Simulation summary

amorphous SiO2 with a surface OH concentration of 4.1 × 10¹⁴ cm⁻², etch step (*O)2SiF2 + HF(g) + H2O(g) → (*O)SiF3 + *OH + H2O(g) (HF breaking the Si-O back bond, with H2O as the proton's relay), site with one Si atom initially bonded to two F (1.58, 1.58 Å) and two O (1.59, 1.61 Å), 1.45 nm² surface cell by r²SCAN+rVV10 (remark: this method missed its lab check on barriers; one patch of a glass that a learned potential made; one site of one small amorphous model; the reference surface relaxed to a lower form; the surface is metastable, as it has a lower form) -> E_a from the adsorbed state 0.62 eV, ΔE_TS (relative to the separated reactants) -0.67 eV, reverse activation energy from an intermediate 0.70 eV
Si(001)-(2×1):Cl surface with SB steps of the rebonded type, bare only at the reaction site, reaction Cl* + H* → HCl(g) (recombinative desorption) at two neighbouring rebonded atoms at a step's foot (Ge-Cl and Ge-H), surface cell area 4.73 nm² by r²SCAN+rVV10 (remark: this method missed its lab check on barriers; a state with two lone dangling bonds may have a lower, spin-polarized form; the saddle may be that of another motion) -> activation energy E_a 1.93 eV, backward barrier from the adsorbed products 0.05 eV, max(E_j − E_i) over all states i and later states j of the reaction path, including the desorbed state 2.31 eV
clean Si(001)-(2×1) with rebonded SB steps, reaction SiH4(g) → SiH3* + H* (dissociative adsorption) at two neighbouring rebonded atoms at a step's foot (bare Si and bare Si), surface cell area 4.73 nm² by HSE06-D3(BJ)//r²SCAN+rVV10 (remark: r2SCAN+rVV10 missed its lab check on barriers; the steps were kept buckled, though a level form with spins is lower in some methods) -> E_a from the adsorbed state 0.18 eV, energy of the transition state above the separated reactants -0.37 eV
β-Si3N4(0001) with 6.0 OH and 6.0 NH per nm², reaction OH* + Hacac → acac* + H2O (Hacac = acetylacetone (enol)), 1.50 nm² cell by r²SCAN+rVV10 (remark: this method missed its lab check on barriers; the slab has a lower form) -> activation barrier relative to the adsorbed state 2.11 eV, saddle-point energy relative to the isolated reactants 1.31 eV